amorphous Ga-Zn oxide (Ga:Zn = 5:1), Ga atom (neighbours O at 1.84, 1.86 and 1.89 Å; H at 1.58 Å; nearest metal Ga at 2.77 Å; 1.58 Å from the defect) at an O vacancy with one H 2.4 Å away (charge -1; as H on metal; the missing O was bonded to 2 Ga and 1 Zn; the metals nearest to the vacant site are Ga at 1.5 Å, Zn at 1.7 Å, Ga at 2.1 Å, Ga at 2.6 Å and Ga at 2.9 Å) / r2SCAN (remark: not checked against measurements; a learned potential made the glass; metals trap two of the electrons; without the cell's charged background, about 0.2 eV higher per unit of positive charge; with the core hole its sign may differ) / initial-state Ga 1s core-level binding energy shift relative to the Ga average in the defect-free film: -0.36 eV / initial-state Ga 1s core-level shift (CLS) from the same atom's binding energy in the pristine structure: -0.62 eV
Al(CH$_3$)$_3$* on Rh(111) at an acac precoverage of 1.3 nm⁻², 1.57 nm² cell, acac: acetylacetonate / optB88-vdW//rev-vdW-DF2 (remark: the same calculation in rev-vdW-DF2 missed its lab check on clean surfaces) / E$_{ad}$ (negative = bound): -2.14 eV
anatase TiO$_2$, (Al$_{\mathrm{Ti}}$–Y$_{\mathrm{Ti}}$) defect complex, charge -1, spin 1/2, about Cs symmetry, nucleus: O with 1 Al at 2.03 Å, 1 Ti at 2.16 Å and 1 Y at 2.34 Å, with the most spin / r²SCAN on HSE06 geometries (remark: this charge is never the stable one; in a test radical the isotropic part was over 25% off the all-electron value) / a$_{iso}$(¹⁷O): -100 MHz / A$_{dip}$(¹⁷O) (A∥ = A$_{iso}$ + 2A_dip): -125 MHz
transition state for Cl diffusion into the Si-terminated tetragonal MoSi$_2$(112) surface, chlorine coverage 1.2 nm⁻², connecting the most favorable sites at most 2.15 Å and 2.15–4.3 Å beneath the surface / rev-vdW-DF2 (remark: the saddle leads to a state with a displaced host atom) / Cl local-mode frequency, lower of two normal to the migration path, host frozen: 302 1/cm / vibrational wavenumber of Cl in the frozen host (upper of two modes normal to the path): 387 1/cm